DFT results

Compound; System; Theory; Remark; Shortest bond from adsorbate Mo to surface Ti [angstrom]
MoF6 adsorbed on TiN(111), with a full layer of O in the places of the next N; coverage 1.08 per nm², intact; rev-vdW-DF2; "an idealized termination; a bond of the surface opens"; 2.54